{"formula": "Zr4AsC2S", "sg": "P-6m2", "xc": "PBEsol", "elastic stiffness constant C33 [GPa]": 314.3, "elastic stiffness constant C44 [GPa]": 150.9, "isotropic Poisson ratio (VRH)": 0.240, "longitudinal wave speed c_L in a polycrystal [km s⁻¹]": 6.990, "v_t (polycrystal) [km s⁻¹]": 4.086, "Debye temperature from elastic constants [K]": 540.9}